Simulation summary

* α-cristobalite SiO2(101) surface with 4.9 single silanol groups per nm², band of the symmetric Si-C stretch of CH3 bonded to Si (mixed with the symmetric Si-O stretch of O bonded to two Si; motion of the slab's own bonds; one mode per cell) at the reacting site after the step O-H* + SiMe3(NC4H8) → O-SiMe2(NC4H8)* + CH4, 1.6 nm² cell: rev-vdW-DF2 (remark: not checked against measurements; the product may have lower forms; less sure, as it couples to atoms that were held) surface-normal component of the infrared intensity per cell 4.3 km/mol
* monoclinic HfO2 (space group P21/c), S on O's site next to interstitial H, charge 0, spin 1/2, on the O site with 3 Hf at a mean 2.08 Å, about C1 symmetry, nucleus: O with 3 Hf at 2.05 to 2.11 Å and 1 H at 2.31 Å, 2.31 Å from the atom with the most spin: r²SCAN on HSE06 geometries (remark: this charge is never the stable one) C_Q(¹⁷O) -0.77 MHz, N↑ − N↓ in the atom's Voronoi cell 0.019 electrons